ordered Ta0.5Nb0.5P in Cm / PET-MAD-S 1.6 (machine-learned potential) / lowest zone-centre optic mode frequency (negative when imaginary) 90.33 cm^-1
InGa3Sb4 in P-4m2 / PBEsol / lowest zone-centre optic mode frequency (negative when imaginary) 37.90 cm^-1
Ga3Al2As3Sb2 in I-4m2 / CHGNet 0.3.0+D3(BJ) (machine-learned potential) / lowest zone-centre optic mode frequency (negative when imaginary) -48.27 cm^-1
Hg2SSe in R3m, on the lattice of Cd2SSe / MACE-MPA-0 (machine-learned potential) / lowest zone-centre optic mode frequency (negative when imaginary) 20.57 cm^-1
wurtzite Si0.5Ge0.5, (10-10) biaxial strain, ε = +2.4% / PBE / lowest zone-centre optic mode frequency (negative when imaginary) 75.91 cm^-1
2H-tungsten diselenide in P6_3/mmc, (0001) plane strained biaxially by +2%, remaining dimensions unchanged / PBE+D3(BJ) / lowest zone-centre optic mode frequency (negative when imaginary) 24.00 cm^-1
ordered Ga0.25Al0.75N in P3m1, +1.6% uniaxial deformation along [0001] / PET-MAD-S 1.6+D3(BJ) (machine-learned potential) / lowest zone-centre optic mode frequency (negative when imaginary) 134.5 cm^-1
1T-tin diselenide in P-3m1, -1.5% uniaxial deformation along [0001] / PBE+D3(BJ) / lowest zone-centre optic mode frequency (negative when imaginary) 126.6 cm^-1
CaZn2N2 in P-3m1 / PET-MAD-S 1.6 (machine-learned potential) / lowest zone-centre optic mode frequency (negative when imaginary) 154.1 cm^-1
NbP (niobium phosphide) in I4_1md, at 4 gigapascals / PET-OMAD-S+D3(BJ) (machine-learned potential) / lowest zone-centre optic mode frequency (negative when imaginary) 184.6 cm^-1
ScHgInC2 in P-4m2 / PET-OMAD-S (machine-learned potential) / lowest zone-centre optic mode frequency (negative when imaginary) -67.15 cm^-1
hcp aluminum in P6_3/mmc / PBEsol / lowest zone-centre optic mode frequency (negative when imaginary) 146.5 cm^-1